{"formula": "AlN(0001), with three F for every four top Al atoms", "case": "surface Al atom (bonded to 3 N, and to Cl of the adsorbate; 1.7 Å below the adsorbate-free surface's top heavy atom) beside reacted AlCl3 (split into AlCl2 (on Al and F) and Cl (on Al)), coverage 1.00 per nm²", "xc": "PBEsol ΔSCF on r2SCAN+rVV10 geometries", "remark": "its lab check passed, but had no case like this; the slab has an unscreened polarization field; the slab's own field lowers the top's lines by roughly 0.55 eV against the substrate's; other products may be lower", "Al 2p3/2 chemical shift referenced to the substrate's own Al 2p3/2 line [eV]": -0.15}
{"formula": "bare α-Al2O3(0001)", "case": "surface Al atom (bonded to 3 O, and to N of the adsorbate; 0.5 Å above the adsorbate-free surface's top heavy atom) beside reacted Ta(NMe2)5 (split into C8H24N4Ta (on Al and O) and C2H6N (on Al)), coverage 0.73 per nm²", "xc": "PBEsol ΔSCF on r2SCAN+rVV10 geometries", "remark": "its lab check passed, but had no case like this; other products may be lower", "Al 2p3/2 chemical shift referenced to the substrate's own Al 2p3/2 line [eV]": -1.22}
{"formula": "bare (110) face of NiAl", "case": "surface Al atom (bonded to 6 Ni and 2 Al, and to 2 F of the adsorbate; 0.2 Å above the adsorbate-free surface's top heavy atom) beside reacted XeF2 (split into Xe (with no bond to the surface) and 2 × F (on Al)), coverage 1.08 per nm²", "xc": "RPBE ΔSCF on r2SCAN+rVV10 geometries", "remark": "its lab check passed, but had no case like this; other products may be lower", "Al 2p3/2 chemical shift referenced to the substrate's own Al 2p3/2 line [eV]": 1.14}
{"formula": "bare (110) face of RuAl", "case": "surface Al atom (bonded to 6 Ru and 3 Al, and to N, C and Co of the adsorbate; 0.2 Å below the adsorbate-free surface's top heavy atom) beside intact adsorbed Co(CO)3(NO), coverage 1.00 per nm²", "xc": "r2SCAN ΔSCF on r2SCAN+rVV10 geometries", "remark": "its lab check passed, but had no case like this; at best metastable, as a reacted form is lower", "Al 2p3/2 chemical shift referenced to the substrate's own Al 2p3/2 line [eV]": 0.79, "Al 2p3/2 core-level shift excluding final-state screening, relative to the same line of the substrate [eV]": 0.79, "ΔBE_final(Al 2p3/2) vs. substrate peak [eV]": 0.00}
{"formula": "β-Si3N4 (0001) with surface densities of 6.0 nm⁻² for NH2 and 6.0 nm⁻² for NH", "case": "Al atom (in C4H10Al; bonded to 2 C, and to 3 N of the surface) of the adsorbed product of the step N-H* + AlEt3 → N-AlEt2* + C2H6, coverage 0.67 per nm²", "xc": "r2SCAN ΔSCF on r2SCAN+rVV10 geometries", "remark": "not checked against measurements; the product may have lower forms", "Al 2p3/2 core-level shift relative to Al bonded to 3 C in gas-phase AlEt3 [eV]": -2.40, "initial-state part of the Al 2p3/2 shift (relative to Al bonded to 3 C in gaseous AlEt3) [eV]": -1.05, "final-state (screening) part of the Al 2p3/2 shift (relative to Al bonded to 3 C in gaseous AlEt3) [eV]": -1.35}
{"formula": "low-cristobalite SiO2 (101) facet terminated by single silanols at 4.9/nm²", "case": "Al atom (bonded to O and 2 C, and to O of the surface) of intact adsorbed AlMe2(OiPr), coverage 0.61 per nm²", "xc": "r2SCAN ΔSCF on r2SCAN+rVV10 geometries", "remark": "not checked against measurements", "Al 2p3/2 BE shift from Al coordinated to O and 2 C in dimethylaluminum isopropoxide (DMAI) vapor [eV]": -0.55, "initial-state part of the Al 2p3/2 shift (relative to Al bonded to O and 2 C in gaseous AlMe2(OiPr)) [eV]": 0.17, "final-state (screening) part of the Al 2p3/2 shift (relative to Al bonded to O and 2 C in gaseous AlMe2(OiPr)) [eV]": -0.72}